DFT results

crystal; space group; theory; result; lab value
hexagonal ZrTa2Ga2C2; P63/mmc; r²SCAN; "mass per unit volume 9.79 g/cm3; E_hull (compound itself excluded from the hull) 60 meV/atom; cohesion energy 6.69 eV atom⁻¹; total density of states (TDOS) at EF 0.29 per eV per atom"; -
trigonal Ca4Ag7Co15Mn6O42; P3; r2SCAN+U+rVV10; "mass per unit volume 5.92 g/cm3; E_hull (compound itself excluded from the hull) 107 meV/atom"; -
tetragonal CdZnP4; P41; r2SCAN+rVV10; "mass per unit volume 3.94 g/cm3; E_hull (compound itself excluded from the hull) 16 meV/atom; cohesion energy 3.10 eV atom⁻¹"; -
rhombohedral MgCu3; R3m; r²SCAN; "mass per unit volume 6.59 g/cm3; E_hull (compound itself excluded from the hull) 34 meV/atom; cohesion energy 3.41 eV atom⁻¹; total density of states (TDOS) at EF 0.31 per eV per atom"; -
triclinic In17NbMo2TcO36; P1; r²SCAN; "mass per unit volume 6.92 g/cm3; E_hull (compound itself excluded from the hull) 46 meV/atom; cohesion energy 4.83 eV atom⁻¹"; -
cubic Ga4SbAs3; P-43m; r2SCAN+rVV10; "mass per unit volume 5.42 g/cm3; E_hull (compound itself excluded from the hull) 29 meV/atom; cohesion energy 3.37 eV atom⁻¹"; -
hexagonal Ir2Mo4N3; P63/mmc; r²SCAN; "mass per unit volume 12.90 g/cm3; cohesion energy 6.08 eV atom⁻¹; total density of states (TDOS) at EF 0.586 per eV per atom"; -
tetragonal CuZn2CoS4; I-42m; r²SCAN; "mass per unit volume 4.27 g/cm3; E_hull (compound itself excluded from the hull) 69 meV/atom; cohesion energy 3.57 eV atom⁻¹; total density of states (TDOS) at EF 0.45 per eV per atom"; -
La2SiO2N2; Pnma; r²SCAN; "mass per unit volume 6.08 g/cm3; E_hull (compound itself excluded from the hull) 64 meV/atom; cohesion energy 6.47 eV atom⁻¹"; -
monoclinic Ag4TeO4(SO4); Cc; r²SCAN; "mass per unit volume 6.23 g/cm3; cohesion energy 3.62 eV atom⁻¹"; -
monoclinic Sc4Zr2Nb4GeC8; P2/m; r²SCAN; "mass per unit volume 5.88 g/cm3; E_hull (compound itself excluded from the hull) 53 meV/atom; cohesion energy 6.98 eV atom⁻¹; total density of states (TDOS) at EF 0.31 per eV per atom"; -
rhombohedral Cu2ReCl6; R-3; r2SCAN+rVV10; "mass per unit volume 4.58 g/cm3; E_hull (compound itself excluded from the hull) 27 meV/atom; cohesion energy 3.48 eV atom⁻¹"; -
monoclinic W3TeS5; C2/m; r²SCAN; "mass per unit volume 7.49 g/cm3; E_hull (compound itself excluded from the hull) 22 meV/atom; cohesion energy 5.29 eV atom⁻¹"; -
hexagonal Ac2SbP; P63/mmc; r2SCAN+rVV10; "mass per unit volume 7.15 g/cm3; E_hull (compound itself excluded from the hull) 94 meV/atom; cohesion energy 5.02 eV atom⁻¹"; -
tetragonal ZnInGaSnN4; P-421m; r²SCAN; "mass per unit volume 6.55 g/cm3; cohesion energy 3.82 eV atom⁻¹"; -
triclinic Ag8Mn7ThF48; P1; r2SCAN+U; "mass per unit volume 4.71 g/cm3; E_hull (compound itself excluded from the hull) 22 meV/atom"; -
FeO; P-1; r2SCAN+U+rVV10; "mass per unit volume 5.87 g/cm3; E_hull (compound itself excluded from the hull) 3 meV/atom"; FeO (Fm-3m): density 5.6 g/cm³ (293 K)
monoclinic Y8C5; C2/m; r²SCAN; "mass per unit volume 4.71 g/cm3; cohesion energy 5.84 eV atom⁻¹"; -
orthorhombic La2RuPtAl2; Pmc21; r²SCAN; "mass per unit volume 8.16 g/cm3; E_hull (compound itself excluded from the hull) 33 meV/atom; cohesion energy 5.32 eV atom⁻¹; total density of states (TDOS) at EF 0.69 per eV per atom"; -
CsAlF4; P4/mbm; r2SCAN+rVV10; "mass per unit volume 4.45 g/cm3; E_hull (compound itself excluded from the hull) -12 meV/atom; cohesion energy 5.04 eV atom⁻¹"; -
Mn2FeRh4Sb; I4/mmm; r²SCAN; "mass per unit volume 9.88 g/cm3; E_hull (compound itself excluded from the hull) 44 meV/atom; cohesion energy 4.84 eV atom⁻¹; total density of states (TDOS) at EF 0.49 per eV per atom"; -
monoclinic Zn5Ni24MnO30; C2/m; r2SCAN+U; "mass per unit volume 6.76 g/cm3; E_hull (compound itself excluded from the hull) 23 meV/atom"; -
Sc2Sb; P4/nmm; r²SCAN; "mass per unit volume 5.05 g/cm3; E_hull (compound itself excluded from the hull) 7 meV/atom; cohesion energy 4.43 eV atom⁻¹"; -
Mo6NiZn3N2; P21; r²SCAN; "mass per unit volume 9.35 g/cm3; E_hull (compound itself excluded from the hull) 21 meV/atom; cohesion energy 4.60 eV atom⁻¹; total density of states (TDOS) at EF 0.49 per eV per atom"; -